crystal, case, functional, remark, result
"hydroxylated bixbyite Y2O3(111), with 3.1 bridging OH per nm²", "surface O atom (bonded to Y, and to Ti of the adsorbate; 0.8 Å above the adsorbate-free surface's top heavy atom) beside the adsorbed product of the step O-H* + TiCl4 → O-TiCl3* + HCl, coverage 0.52 per nm²", r2SCAN on r2SCAN+rVV10 geometries, the product may have lower forms, "Bader charge of O (ground state) -1.02 e; Bader charge of O (with the core hole, counting its charge) -0.64 e"
"clean diamond C(100)(2×1), symmetric-dimer reconstruction", "O atom (bonded to Mo) of intact adsorbed MoO2Cl2, areal coverage of 0.99 per square nanometer", r2SCAN on r2SCAN+rVV10 geometries, "partly dissociated, with a bond stretched by over 18%", Bader charge of O (ground state) -0.71 e
hydroxylated m-HfO2(-111) slab with 2.3 singly coordinated and 2.3 bridge-bonded OH groups per nm² of surface, "surface O atom (bonded to Hf, and to Ti of the adsorbate; level with the adsorbate-free surface's top heavy atom) beside the adsorbed product of the step O-H* + O-Ti(OiPr)3* → (O)2Ti(OiPr)2* + iPrOH (earlier: Ti(OiPr)4 binds at O-H and loses OiPr as iPrOH), areal coverage of 0.76 per square nanometer", r2SCAN on r2SCAN+rVV10 geometries, the product may have lower forms, "Bader charge of O (ground state) -1.11 e; Bader charge of O (with the core hole, counting its charge) -0.70 e"
hydroxylated m-ZrO2(-111) at a bridging OH coverage of 4.5 nm⁻², "surface O atom (bonded to 3 Zr, and to Zr of the adsorbate; 0.9 Å below the adsorbate-free surface's top heavy atom) beside the adsorbed product of the step O-H* + O-Zr(C5H5)(NMe2)2* → (O)2Zr(C5H5)(NMe2)* + HNMe2 (earlier: ZrCp(NMe2)3 binds at O-H and loses NMe2 as HNMe2), areal coverage of 0.75 per square nanometer", r2SCAN on r2SCAN+rVV10 geometries, the product may have lower forms, "Bader charge of O (ground state) -1.36 e; Bader charge of O (with the core hole, counting its charge) -0.84 e"